Relaxed structures from a DFT study of a regular Si-O bond near the interface of amorphous La2O3 on amorphous SiO2

They can include metastable forms and reference structures, such as a clean host or a free molecule. Learned potentials proposed many of the starting structures, and made any amorphous part.

A reaction's end (ClHLa36O124Si35), relaxed in r2SCAN:
197
Lattice="11 0 0 0 11 0 0 0 26.0342" pbc="T T T"
Si 1.345 3.896 0.067
La 4.887 10.447 0.072
O 5.71 8.096 0.262
O 0.924 8.2 0.341
La 1.321 0.867 0.476
O 7.391 10.842 0.582
O 9.957 0.434 0.812
La 8.697 2.989 0.768
O 2.715 3.353 0.828
O 0.099 3.297 0.911
La 10.305 6.446 0.897
O 2.999 10.445 1.094
La 2.793 7.03 1.382
O 6.082 3.269 1.534
O 8.763 4.982 2.177
O 5.369 10.554 2.443
La 7.238 8.981 2.469
O 0.886 6.096 2.582
O 9.51 8.298 2.572
O 8.586 2.041 2.844
La 6.448 5.317 2.79
O 1.281 0.928 2.931
O 4.088 5.728 2.92
La 10.039 0.038 3.285
La 2.707 3.818 3.318
La 6.336 1.534 3.426
O 2.7 8.287 3.391
La 3.121 10.611 3.488
O 6.387 7.487 4.029
O 4.041 2.188 4.089
La 9.624 3.905 4.204
La 0.193 7.573 4.213
O 7.903 10.269 4.361
O 6.947 4.039 4.549
O 0.984 3.65 4.866
O 0.32 9.847 4.913
O 10.098 1.65 5.034
La 4.006 7.142 4.959
O 3.571 4.913 5.596
O 9.998 5.788 5.624
O 6.293 1.408 5.766
La 1.224 1.494 5.781
O 2.999 10.679 5.979
O 1.805 7.346 6.091
La 7.412 8.533 6.079
La 5.319 3.471 6.194
La 8.447 0.993 6.47
La 1.43 5.109 6.761
O 5.254 8.172 6.854
La 1.3 9.422 7.069
O 8.724 3.091 7.577
O 10.584 0.172 7.735
O 1.495 2.768 7.719
O 7.37 10.291 7.651
La 4.85 10.556 7.685
La 8.797 5.598 7.769
O 8.879 7.922 7.8
O 6.261 4.947 8.056
O 5.003 2.015 8.303
O 10.907 5.221 8.603
O 2.782 9.956 8.668
O 2.897 5.391 8.845
La 4.831 6.79 9.029
La 10.557 2.781 9.182
La 9.304 9.811 9.179
La 7.005 2.956 9.272
La 3.154 2.94 9.391
O 5.17 9.13 9.785
O 8.853 1.348 10.05
O 8.566 4.525 10.132
La 1.161 6.073 10.44
O 0.139 8.574 10.529
O 1.131 3.667 10.737
O 2.614 1.222 10.936
La 2.83 9.813 10.888
O 6.129 6.573 11.101
O 3.188 7.28 11.111
O 8.501 9.818 11.435
O 4.16 3.821 11.526
O 6.519 2.428 11.588
La 6.362 8.859 11.669
La 8.033 5.351 12.126
La 8.502 1.14 12.251
Si 5.373 3.195 12.425
O 4.842 10.56 12.415
La 1.977 2.59 12.591
O 10.651 6.248 12.643
La 10.286 8.749 12.678
La 4.243 6.112 12.772
O 10.987 1.454 13.011
O 1.563 9.699 13.092
O 5.989 4.463 13.21
O 1.95 5.063 13.185
O 8.838 3.372 13.253
O 4.598 2.101 13.398
O 8.175 7.596 13.363
Si 4.745 0.493 13.703
Si 0.575 5.623 13.823
O 5.663 7.729 13.876
O 9.504 10.685 14.049
O 3.36 0.203 14.498
Si 10.598 0.789 14.454
Si 2.063 10.213 14.524
O 6.119 0.349 14.598
Si 7.112 7.749 14.587
Si 9.463 3.499 14.725
O 10.772 4.487 14.678
O 0.97 6.839 14.889
O 0.899 0.14 15.213
O 9.948 2.051 15.306
O 3.536 6.364 15.423
O 2.518 8.91 15.4
O 7.339 9.147 15.395
O 8.299 4.115 15.696
O 7.378 6.587 15.694
Si 2.235 7.368 15.738
Si 6.706 10.533 15.885
O 5.646 4.737 16.195
Si 7.241 5.139 16.368
Si 4.24 5.409 16.595
O 7.814 0.407 16.68
O 3.106 4.304 16.947
O 5.455 10.268 16.882
Cl 9.995 8.654 17.004
O 2.076 7.315 17.363
O 0.967 2.896 17.735
H 10.967 8.136 17.666
O 4.478 6.399 17.857
Si 8.289 1.153 18.027
O 7.598 5.171 17.964
O 9.896 1.338 18.128
O 7.57 2.598 18.169
Si 2.375 3.546 18.177
Si 3.339 7.426 18.404
Si 5.183 9.892 18.422
O 3.911 8.913 18.494
O 3.402 2.393 18.643
Si 10.752 2.558 18.761
O 9.76 3.839 18.916
Si 8.137 3.947 18.88
O 6.513 9.171 19.048
O 4.821 0.235 19.253
O 7.851 0.358 19.355
O 1.958 4.564 19.378
Si 3.757 1.312 19.789
O 2.868 6.955 19.849
Si 7.587 9.926 20.012
O 0.373 2.189 20.222
O 2.42 0.536 20.267
O 9.022 9.213 20.273
O 7.606 4.061 20.403
Si 2.507 5.543 20.54
O 4.395 2.163 21.017
Si 1.096 1.015 21.087
O 3.841 4.822 21.089
O 0.317 8.219 21.213
O 0.03 10.815 21.174
Si 10.242 9.423 21.342
O 6.796 10.148 21.398
O 1.481 5.943 21.739
Si 4.389 3.532 21.875
Si 7.446 3.816 21.986
Si 1.325 7.493 22.262
O 2.849 8.105 22.253
O 5.871 3.861 22.383
O 1.632 1.544 22.522
O 8.01 2.362 22.468
O 8.147 5.005 22.805
O 9.549 9.422 22.79
Si 6.286 10.1 22.897
O 4.734 9.7 23.11
O 3.485 3.336 23.206
Si 3.858 8.374 23.469
O 6.367 0.562 23.585
O 7.156 9.035 23.744
Si 2.444 2.184 23.778
O 4.896 7.195 23.821
O 0.809 7.771 23.765
Si 7.557 1.654 23.871
O 8.974 7.131 24.026
Si 8.736 8.707 23.962
Si 8.302 5.666 24.274
O 8.793 0.845 24.558
O 1.34 2.972 24.689
O 0.95 10.346 24.744
O 3.361 1.322 24.792
O 3.028 8.668 24.844
O 6.995 2.722 24.91
O 6.854 5.937 24.994
Si 1.321 8.831 24.957
O 9.215 4.885 25.301
Si 5.518 6.825 25.305
O 9.158 9.305 25.401
La 4.863 3.497 25.702
O 1.357 5.472 25.913
Si 8.823 10.839 25.883
O 4.532 5.775 26.027

A reaction's end (ClHLa36O124Si35), relaxed in r2SCAN:
197
Lattice="11 0 0 0 11 0 0 0 26.0342" pbc="T T T"
La 4.882 10.437 0.041
Si 1.347 3.874 0.074
O 5.686 8.082 0.239
O 0.927 8.16 0.254
La 1.316 0.83 0.439
O 7.395 10.813 0.549
O 9.957 0.412 0.806
La 8.69 2.966 0.756
O 2.723 3.344 0.83
O 0.101 3.271 0.914
La 10.306 6.434 0.869
O 2.991 10.401 1.062
La 2.788 7.032 1.35
O 6.103 3.272 1.523
O 8.764 4.984 2.164
La 7.238 8.984 2.442
O 5.366 10.567 2.418
O 0.88 6.097 2.568
O 9.515 8.321 2.561
O 8.592 2.038 2.838
La 6.462 5.303 2.796
O 1.286 0.923 2.887
O 4.097 5.733 2.891
La 10.046 0.048 3.283
La 2.711 3.821 3.308
La 6.346 1.517 3.436
O 2.686 8.29 3.371
La 3.102 10.619 3.467
O 6.394 7.493 4.017
O 4.089 2.236 4.076
La 9.651 3.911 4.169
La 0.201 7.588 4.191
O 7.882 10.298 4.325
O 6.985 4.026 4.559
O 0.999 3.636 4.879
La 4.009 7.156 4.924
O 0.341 9.857 4.902
O 10.096 1.663 5.033
O 3.569 4.932 5.572
O 10.02 5.797 5.595
O 6.254 1.385 5.804
La 1.192 1.512 5.854
O 3 10.727 5.94
O 1.817 7.367 6.087
La 7.401 8.59 6.055
La 5.309 3.49 6.171
La 8.45 1.056 6.49
La 1.426 5.128 6.747
O 5.234 8.228 6.819
La 1.328 9.443 7.053
O 8.723 3.136 7.589
O 7.374 10.335 7.637
La 4.863 10.656 7.622
O 10.567 0.14 7.68
La 8.786 5.63 7.705
O 1.427 2.816 7.785
O 8.852 7.951 7.781
O 6.273 5.01 8.023
O 4.959 2.096 8.291
O 10.893 5.302 8.583
O 2.789 10.116 8.644
O 2.917 5.442 8.803
La 4.836 6.872 8.955
La 9.299 9.847 9.153
La 10.51 2.922 9.306
La 6.973 3.019 9.258
La 3.119 3.01 9.415
O 5.188 9.201 9.751
O 8.771 1.401 10.026
O 8.598 4.53 10.123
La 1.158 6.226 10.362
O 0.161 8.661 10.484
O 1.148 3.839 10.783
La 2.872 9.915 10.857
O 2.562 1.323 10.992
O 6.149 6.623 11.044
O 3.189 7.386 11.012
O 8.516 9.865 11.45
O 6.436 2.467 11.563
O 4.081 3.853 11.613
La 6.383 8.917 11.626
La 8.033 5.414 12.1
La 8.406 1.184 12.222
O 4.917 10.665 12.339
Si 5.333 3.227 12.465
O 10.696 6.337 12.522
La 1.938 2.706 12.622
O 10.789 1.678 12.742
La 4.301 6.205 12.664
La 10.329 8.825 12.659
O 1.648 9.766 13.096
O 5.991 4.511 13.182
O 8.732 3.47 13.258
O 1.96 5.215 13.375
O 8.229 7.587 13.412
O 4.599 2.108 13.467
Si 4.834 0.49 13.701
Si 0.521 5.803 13.81
O 5.698 7.805 13.828
O 9.724 10.747 14.036
Si 10.657 1.026 14.24
O 6.262 0.352 14.519
Si 2.071 10.414 14.497
O 10.701 4.657 14.616
Si 7.122 7.759 14.597
O 3.599 10.955 14.599
Si 9.441 3.617 14.686
H 2.926 5.382 14.748
O 1.185 0.773 14.773
O 0.762 7.106 14.812
O 3.801 5.706 15.081
O 9.998 2.179 15.199
O 7.389 9.146 15.419
O 7.247 6.568 15.709
O 1.812 9.363 15.708
O 8.386 4.178 15.767
Si 6.795 10.568 15.859
Si 1.096 7.99 16.135
O 5.801 4.469 16.356
Si 7.289 5.137 16.442
Si 4.341 5.12 16.501
O 7.91 0.462 16.619
O 3.178 4.088 16.936
O 5.548 10.379 16.873
Cl 10.322 8.378 17.041
O 2.062 7.252 17.192
O 4.476 6.334 17.56
O 0.975 2.815 17.722
Si 8.305 1.169 18.013
O 7.711 5.231 18.021
O 9.911 1.306 18.17
O 7.623 2.628 18.174
Si 2.401 3.413 18.172
Si 3.367 7.35 18.155
O 3.961 8.833 18.238
Si 5.205 9.841 18.352
O 3.375 2.236 18.671
Si 10.784 2.523 18.783
Si 8.201 3.964 18.904
O 9.819 3.818 18.96
O 6.524 9.106 18.996
O 4.788 0.09 19.297
O 7.788 0.333 19.286
O 2.006 4.49 19.323
O 2.998 6.876 19.645
Si 3.75 1.188 19.834
Si 7.584 9.893 19.952
O 0.434 2.159 20.23
O 9.042 9.215 20.189
O 2.419 0.424 20.346
O 7.64 4.062 20.414
Si 2.59 5.521 20.42
O 4.397 2.085 21.028
O 3.891 4.771 21.019
Si 1.097 0.972 21.12
O 0.36 8.233 21.122
O 10.983 10.819 21.199
Si 10.244 9.394 21.285
O 6.826 10.093 21.36
O 1.556 5.965 21.597
Si 4.397 3.485 21.843
Si 7.455 3.806 21.988
Si 1.379 7.496 22.153
O 2.905 8.103 22.159
O 5.877 3.804 22.367
O 1.625 1.516 22.548
O 8.052 2.366 22.471
O 9.54 9.318 22.726
O 8.121 5.01 22.814
Si 6.315 10.078 22.858
O 4.759 9.697 23.069
O 3.477 3.332 23.172
Si 3.885 8.365 23.403
O 6.404 0.543 23.532
O 0.854 7.749 23.661
O 7.166 9.015 23.729
Si 2.456 2.181 23.773
O 4.923 7.189 23.774
Si 7.576 1.641 23.854
Si 8.742 8.674 23.944
O 8.974 7.101 24.083
Si 8.284 5.641 24.291
O 8.814 0.841 24.548
O 1.352 2.957 24.694
O 0.955 10.318 24.691
O 3.385 1.325 24.786
O 3.04 8.655 24.77
O 6.988 2.689 24.9
Si 1.334 8.8 24.876
O 6.835 5.905 25.013
O 9.202 4.845 25.302
Si 5.498 6.814 25.276
O 9.185 9.302 25.362
La 4.868 3.494 25.697
O 1.344 5.45 25.913
Si 8.834 10.823 25.861
O 4.483 5.774 25.969

A reaction's end (ClHLa36O124Si35), relaxed in HSE06:
197
Lattice="11 0 0 0 11 0 0 0 26.0342" pbc="T T T"
Si 1.346 3.881 0.066
La 4.889 10.431 0.107
O 5.68 8.102 0.26
O 0.962 8.172 0.329
La 1.32 0.871 0.473
O 7.394 10.817 0.611
O 9.962 0.405 0.843
La 8.7 3.004 0.781
O 2.704 3.347 0.849
O 0.092 3.251 0.867
La 10.312 6.451 0.908
O 3.001 10.48 1.108
La 2.796 6.991 1.389
O 6.094 3.285 1.553
O 8.788 4.95 2.201
O 9.485 8.211 2.541
La 7.249 8.984 2.502
O 5.366 10.565 2.462
O 0.903 6.116 2.584
La 6.473 5.32 2.808
O 1.29 0.937 2.939
O 8.59 2.046 2.855
O 4.104 5.696 2.924
La 10.06 0.06 3.3
La 2.723 3.814 3.339
La 6.338 1.537 3.413
O 2.767 8.276 3.371
La 3.098 10.584 3.479
O 6.372 7.487 4.033
O 4.09 2.237 4.111
La 9.596 3.883 4.229
La 0.161 7.548 4.203
O 7.937 10.226 4.366
O 6.972 4.099 4.573
O 0.379 9.808 4.826
O 0.982 3.647 4.87
La 3.994 7.107 4.945
O 10.104 1.632 5.054
O 3.554 4.896 5.603
O 9.998 5.776 5.631
O 6.37 1.454 5.722
La 1.229 1.521 5.78
O 2.993 10.731 5.983
O 1.781 7.324 6.056
La 7.337 8.538 6.092
La 5.327 3.464 6.167
La 8.461 0.968 6.497
La 1.412 5.113 6.755
O 5.189 8.174 6.857
La 1.325 9.421 7.008
O 8.71 3.075 7.576
O 7.312 10.291 7.64
O 1.433 2.76 7.737
La 8.775 5.577 7.744
La 4.816 10.546 7.708
O 10.541 10.962 7.661
O 8.727 7.865 7.812
O 6.254 4.931 8.06
O 4.978 2.021 8.268
O 10.891 5.246 8.6
O 2.764 9.922 8.669
O 2.891 5.406 8.83
La 4.819 6.783 9.031
La 6.988 2.944 9.24
La 10.525 2.875 9.227
La 9.272 9.73 9.152
La 3.132 2.952 9.361
O 5.143 9.143 9.805
O 8.874 1.351 10.012
O 8.567 4.49 10.123
La 1.159 6.104 10.426
O 0.027 8.475 10.494
O 1.144 3.691 10.729
O 2.64 1.23 10.901
La 2.891 9.834 10.877
O 6.125 6.571 11.086
O 3.188 7.27 11.106
O 8.471 9.814 11.41
O 6.516 2.401 11.55
O 4.164 3.803 11.495
La 6.367 8.843 11.669
La 8.019 5.336 12.1
La 8.523 1.143 12.191
Si 5.377 3.172 12.387
O 4.867 10.543 12.422
La 1.996 2.594 12.557
O 10.687 6.251 12.638
La 10.262 8.732 12.639
La 4.249 6.092 12.748
O 0.012 1.478 12.983
O 1.546 9.685 13.038
O 8.831 3.373 13.226
O 5.995 4.444 13.159
O 1.971 5.043 13.197
O 8.178 7.574 13.346
O 4.604 2.089 13.371
Si 4.739 0.485 13.699
Si 0.594 5.61 13.82
O 5.677 7.694 13.852
O 9.508 10.701 13.965
O 3.325 0.203 14.443
Si 10.599 0.792 14.403
Si 2.042 10.195 14.472
O 6.076 0.347 14.634
Si 7.119 7.734 14.572
Si 9.461 3.493 14.695
O 10.77 4.475 14.651
O 0.985 6.806 14.903
O 0.875 0.106 15.17
O 9.943 2.041 15.265
O 2.516 8.895 15.339
O 3.554 6.36 15.418
O 7.334 9.147 15.357
O 8.305 4.116 15.671
O 7.393 6.587 15.69
Si 2.252 7.362 15.724
Si 6.705 10.522 15.888
O 5.665 4.747 16.195
Si 7.261 5.138 16.363
Si 4.258 5.414 16.594
O 7.821 0.404 16.664
O 5.487 10.229 16.911
O 3.13 4.31 16.957
Cl 9.985 8.544 17.083
O 2.104 7.341 17.347
O 0.993 2.886 17.731
H 0 8.063 17.703
O 4.495 6.411 17.848
Si 8.309 1.148 18.007
O 7.628 5.158 17.956
O 9.915 1.336 18.106
O 7.598 2.592 18.17
Si 2.398 3.538 18.175
Si 3.355 7.429 18.4
O 3.928 8.91 18.522
Si 5.203 9.88 18.452
O 3.424 2.382 18.626
Si 10.775 2.547 18.75
O 9.791 3.831 18.9
Si 8.17 3.939 18.876
O 6.522 9.159 19.095
O 4.839 0.233 19.258
O 7.876 0.341 19.324
O 1.98 4.542 19.385
Si 3.777 1.315 19.783
O 2.868 6.94 19.831
Si 7.61 9.934 20.023
O 0.384 2.174 20.213
O 2.442 0.547 20.27
O 9.042 9.222 20.287
O 7.667 4.052 20.407
Si 2.516 5.537 20.538
O 4.413 2.178 20.999
Si 1.119 1.018 21.089
O 3.845 4.828 21.101
O 0.331 8.222 21.213
O 0.062 10.814 21.183
Si 10.265 9.429 21.349
O 6.838 10.206 21.407
O 1.492 5.95 21.731
Si 4.413 3.538 21.867
Si 7.476 3.823 21.989
O 2.866 8.111 22.235
O 5.897 3.877 22.346
Si 1.346 7.499 22.253
O 1.657 1.553 22.52
O 8.02 2.374 22.505
O 8.165 5.012 22.817
O 9.575 9.434 22.796
Si 6.308 10.114 22.894
O 4.758 9.705 23.073
O 3.533 3.321 23.208
Si 3.872 8.394 23.448
O 6.384 0.559 23.612
O 7.174 9.034 23.72
Si 2.474 2.187 23.777
O 4.894 7.209 23.813
O 0.843 7.779 23.756
Si 7.554 1.668 23.902
O 8.996 7.143 24.018
Si 8.75 8.717 23.955
Si 8.306 5.691 24.278
O 8.788 0.878 24.613
O 1.374 2.986 24.676
O 3.371 1.328 24.806
O 3.048 8.706 24.82
O 0.952 10.34 24.774
O 6.973 2.729 24.934
O 6.861 5.983 24.983
Si 1.345 8.83 24.957
O 9.193 4.915 25.329
Si 5.511 6.838 25.294
O 9.154 9.317 25.393
La 4.853 3.494 25.743
O 1.348 5.455 25.939
Si 8.822 10.837 25.908
O 4.536 5.771 26.005

A reaction's end (ClHLa36O124Si35), relaxed in HSE06:
197
Lattice="11 0 0 0 11 0 0 0 26.0342" pbc="T T T"
Si 1.342 3.844 0.091
La 4.874 10.406 0.098
O 0.961 8.116 0.264
O 5.646 8.073 0.256
La 1.306 0.822 0.455
O 7.392 10.77 0.597
La 8.684 2.966 0.787
O 9.956 0.365 0.858
O 0.088 3.207 0.886
O 2.707 3.327 0.872
La 10.304 6.424 0.901
O 2.982 10.421 1.097
La 2.784 6.969 1.373
O 6.112 3.269 1.558
O 8.78 4.936 2.206
O 9.488 8.207 2.546
La 7.245 8.963 2.487
O 5.351 10.556 2.459
O 0.891 6.092 2.588
La 6.481 5.283 2.836
O 1.288 0.916 2.913
O 8.591 2.027 2.867
O 4.106 5.689 2.916
La 10.057 0.06 3.319
La 2.722 3.804 3.35
La 6.346 1.493 3.445
O 2.728 8.255 3.373
La 3.062 10.566 3.477
O 6.377 7.474 4.038
O 4.156 2.298 4.119
La 9.621 3.88 4.211
La 0.178 7.552 4.195
O 7.907 10.239 4.336
O 7.017 4.07 4.609
O 0.395 9.812 4.838
O 0.996 3.615 4.906
La 3.999 7.109 4.93
O 10.088 1.635 5.074
O 3.552 4.909 5.6
O 10.026 5.772 5.619
O 6.32 1.403 5.785
La 1.183 1.521 5.882
O 2.988 10.773 5.963
O 1.794 7.337 6.073
La 7.336 8.584 6.081
La 5.314 3.467 6.158
La 8.455 1.031 6.546
La 1.408 5.122 6.758
O 5.179 8.222 6.838
La 1.351 9.428 7.012
O 8.709 3.118 7.611
O 7.326 10.32 7.645
O 10.542 10.968 7.639
La 8.771 5.604 7.699
La 4.834 10.635 7.661
O 1.381 2.799 7.817
O 8.736 7.898 7.795
O 6.265 4.996 8.049
O 4.941 2.091 8.278
O 10.877 5.308 8.596
O 2.786 10.034 8.655
O 2.909 5.451 8.809
La 4.824 6.859 8.978
La 9.275 9.764 9.143
La 6.958 3.017 9.251
La 3.104 3.017 9.402
La 10.488 2.982 9.358
O 5.172 9.2 9.789
O 8.785 1.404 10.006
O 8.584 4.513 10.138
La 1.156 6.237 10.364
O 0.061 8.578 10.471
O 1.166 3.85 10.785
La 2.927 9.914 10.863
O 2.583 1.315 10.963
O 3.183 7.367 11.039
O 6.133 6.615 11.06
O 8.491 9.851 11.437
O 6.428 2.431 11.543
O 4.08 3.826 11.602
La 6.386 8.891 11.65
La 8.011 5.398 12.104
La 8.42 1.177 12.177
Si 5.331 3.193 12.445
O 4.933 10.632 12.365
O 10.736 6.336 12.531
La 1.951 2.692 12.597
La 10.31 8.803 12.639
O 10.789 1.715 12.706
La 4.302 6.173 12.671
O 5.99 4.48 13.149
O 1.639 9.751 13.067
O 8.714 3.467 13.254
O 1.964 5.172 13.425
O 8.232 7.566 13.413
O 4.598 2.082 13.455
Si 4.831 0.469 13.717
Si 0.529 5.788 13.829
O 5.711 7.757 13.833
O 9.732 10.764 13.964
Si 10.657 1.041 14.19
Si 2.05 10.404 14.468
O 6.236 0.342 14.56
O 10.67 4.664 14.617
Si 7.132 7.735 14.605
O 3.579 10.933 14.587
O 1.183 0.778 14.714
Si 9.428 3.609 14.679
H 2.938 5.343 14.752
O 0.766 7.086 14.834
O 3.814 5.665 15.082
O 9.999 2.171 15.17
O 7.387 9.136 15.405
O 7.276 6.556 15.725
O 1.762 9.373 15.685
O 8.377 4.153 15.772
Si 6.792 10.547 15.879
Si 1.09 7.989 16.142
O 5.813 4.476 16.385
Si 4.351 5.12 16.516
Si 7.306 5.125 16.463
O 7.906 0.445 16.634
O 5.563 10.333 16.904
O 3.194 4.097 16.977
Cl 10.328 8.346 17.073
O 2.078 7.284 17.196
O 4.481 6.353 17.548
O 0.998 2.795 17.74
Si 8.321 1.153 18.021
O 7.741 5.209 18.038
O 9.926 1.294 18.165
O 7.645 2.612 18.201
Si 2.419 3.395 18.196
Si 3.373 7.35 18.168
O 3.971 8.825 18.295
Si 5.222 9.823 18.391
O 3.396 2.21 18.666
Si 10.803 2.499 18.793
Si 8.232 3.946 18.924
O 9.847 3.798 18.967
O 6.537 9.09 19.039
O 4.811 0.083 19.318
O 7.816 0.31 19.29
O 2.023 4.445 19.366
O 2.994 6.841 19.641
Si 3.77 1.182 19.843
Si 7.606 9.883 19.976
O 0.439 2.127 20.242
O 9.061 9.206 20.212
O 2.443 0.423 20.363
O 7.697 4.045 20.442
Si 2.597 5.502 20.44
O 4.413 2.094 21.023
Si 1.12 0.957 21.139
O 3.901 4.772 21.053
O 0.367 8.214 21.143
O 0.018 10.796 21.224
Si 10.263 9.382 21.307
O 6.858 10.11 21.38
O 1.567 5.957 21.613
Si 4.419 3.48 21.854
Si 7.484 3.8 22.013
Si 1.393 7.487 22.168
O 2.914 8.098 22.163
O 5.902 3.801 22.354
O 8.065 2.366 22.528
O 1.649 1.505 22.565
O 9.556 9.316 22.744
O 8.134 5.006 22.846
Si 6.333 10.07 22.871
O 4.778 9.687 23.056
O 3.519 3.302 23.19
Si 3.893 8.37 23.404
O 6.425 0.524 23.563
O 0.881 7.744 23.675
O 7.178 8.995 23.726
Si 2.484 2.166 23.791
O 4.912 7.186 23.787
Si 7.57 1.639 23.901
Si 8.753 8.669 23.953
O 8.995 7.099 24.094
Si 8.285 5.653 24.315
O 8.804 0.861 24.626
O 1.384 2.953 24.7
O 0.951 10.298 24.742
O 3.394 1.318 24.82
O 3.054 8.679 24.768
O 6.958 2.677 24.94
Si 1.352 8.786 24.898
O 6.839 5.941 25.023
Si 5.485 6.811 25.285
O 9.175 4.859 25.35
O 9.178 9.302 25.37
La 4.854 3.474 25.756
Si 8.826 10.805 25.907
O 1.329 5.417 25.957
O 4.485 5.751 25.969
